We ran PBEsol on HSE06 geometries on Fe on Ti's site in anatase TiO2 (space group I41/amd) (charge +1, spin 3/2, about D2d symmetry) (remark: a lower, rearranged state exists) and found that its net spin on all the Fe atoms is 2.28 electrons, its net spin on all the O atoms is 0.66 electrons and its net spin on all the Ti atoms is 0.07 electrons. We ran r²SCAN on HSE06 geometries on a Fe interstitial in hexagonal GaN (S = 5/2 center, net charge +3, symmetry ~C3v) and found that its net spin on all the Fe atoms is 3.66 electrons, its net spin on all the Ga atoms is 0.06 electrons and its net spin on all the N atoms is 1.27 electrons.